First-principles data

MnCo<sub>2</sub>Si<sub>3</sub> [Cmmm], (111) slab | r²SCAN | work function φ 4.63 eV
Ta<sub>8</sub>BiTe [I4mm] | r²SCAN+rVV10 | net magnetization 0.00 μ_B/atom
TlYO<sub>2</sub> [R-3m] | r²SCAN+rVV10 | mean atomic volume 16.6 Å^3/atom
RbMgF<sub>3</sub> [Cmcm] | r²SCAN+rVV10 | mean atomic volume 14.4 Å^3/atom
Cs<sub>3</sub>KLi<sub>2</sub>(PO<sub>4</sub>)<sub>2</sub> [P1] | r²SCAN | net magnetization 0.00 μ_B/atom
ScHf<sub>6</sub>Pt<sub>7</sub>Ge<sub>7</sub> [R3] | r²SCAN | mean atomic volume 19.6 Å^3/atom
Na<sub>2</sub>AuAs [Cmcm] | r²SCAN+rVV10 | static permittivity ε<sub>s</sub> in the screened Coulomb potential of a point charge 18.8
Ca<sub>3</sub>(PO<sub>4</sub>)<sub>2</sub> [P-1] | r²SCAN | net magnetization 0.00 μ_B/atom
PbCu<sub>2</sub>HgTe<sub>4</sub> [I-42m] | r²SCAN+rVV10 | Wulff-shape surface energy Σγ_hkl A<sub>hkl</sub>/ΣA_hkl 0.39 J m-2 | Wulff area fraction of the main facet family 34 % | flatness of the Wulff construction 1 | elongation of the Wulff shape 1.04 | ECS sphericity 0.96 | 5 nm particle formation energy -0.025 eV per atom
TaV<sub>26</sub>N<sub>27</sub> [P-6m2] | r²SCAN | mean atomic volume 8.6 Å^3/atom
Pb7LaGdTh7Cl48 [P3] | HSE | calculated energy gap 4.70 eV
Mg<sub>2</sub>Sn<sub>2</sub>P<sub>2</sub>Te [R-3m] | r²SCAN+rVV10 | net magnetization 0.00 μ_B/atom
SrAcAlTiO<sub>6</sub> [P4<sub>2</sub>/mmc], (102) slab | r²SCAN (remark: may be polar) | surface energy γ 2.11 J m-2
Mg<sub>9</sub>V<sub>2</sub>O<sub>12</sub> [C2/m] | r²SCAN+U | modulus of rigidity (G) 122 GPa | E-modulus 293 GPa
CdZnPBr [I2<sub>1</sub>2<sub>1</sub>2<sub>1</sub>] | DD-r²SCANH with spin-orbit coupling | energy by which the lowest direct gap exceeds the band gap with the DD-r2SCANH functional 0.00 eV
BaMg3Ga2Ge2O10Cl2 [P-1] | QSGW with the vertex | vertex-corrected QSGW band gap 7.76 eV | minimum direct band gap from QSGW with vertex corrections 7.76 eV
Tm6GaSb2 [P-62m] | r²SCAN | modulus of rigidity (G) 36 GPa | E-modulus 92 GPa
MnW<sub>18</sub>S<sub>35</sub> [P3m1] | r²SCAN+rVV10 | maximum on-site magnetic moment 3.97 μB | μ<sub>0M</sub> 0.00 T | min(E<sub>non</sub>-FM) − E<sub>FM</sub> -1 meV per magnetic atom
ThTc2 [P63/mmc] | r²SCAN | calculated density 12.26 g cm⁻³ | formation energy with respect to competing phases -9 meV per atom | cohesive energy 6.28 eV per atom | density of states at the Fermi energy 0.72 per eV per atom
BeIn<sub>2</sub>S<sub>4</sub> [I-4] | HSE | calculated smallest direct band-gap energy E<sub>g</sub>,dir 2.93 eV | calculated density 3.90 g cm⁻³ | formation energy with respect to competing phases 24 meV per atom
InAs<sub>2</sub>O<sub>6</sub> [Cc] | HSE | calculated energy gap 3.81 eV
Aurivillius-phase SrBi<sub>2</sub>Ta<sub>2</sub>O<sub>9</sub> [Cmc2<sub>1</sub>] | HSE | calculated energy gap 3.78 eV [observed: band gap 3.94 eV (photoconductivity)]
beta-CuSCN [R3m] | HSE | net magnetization 0.00 μ_B/atom
AsS<sub>3</sub> [I2<sub>1</sub>3] | r²SCAN+rVV10, without spin-orbit coupling, over all directions | effective mass of electrons 2.06 mₑ
MnV2Te3 [P63/mcm] | r²SCAN | net magnetization 0.00 μ_B/atom
Sr7Ru2O12 [Pbam] | r²SCAN | calculated density 5.33 g cm⁻³ | cohesive energy 5.30 eV per atom
vulcanite (CuTe) [Pmmn] | vdW-DF-cx | net magnetization 0.00 μ_B/atom
IrPd2Sb3 [Pnma], (001) surface | r²SCAN | work function φ 4.70 eV
LaCu<sub>3</sub>Ga<sub>2</sub>Rh<sub>2</sub>O<sub>12</sub> [Pn-3], neutral copper vacancy | r²SCAN | net magnetic moment of the vacancy supercell relative to the pristine supercell 2.97 μB
AlB<sub>3</sub>C<sub>3</sub> [P6<sub>3</sub>22] | r²SCAN | net magnetization 0.00 μ_B/atom
Cs<sub>4</sub>Sb<sub>4</sub>TeSe<sub>4</sub>S<sub>3</sub> [P-1], tin-for-antimony substitution | derived from HSE06, and from the study of a defect (r²SCAN+rVV10, against HSE06's band edges, with one trapped carrier's self-interaction removed) | ΔE between dopant acceptor level E<sub>A</sub> and nearest band edge 0.92 eV
Mn15Ge5C4 [P4/m] | r²SCAN | bulk modulus B 93 GPa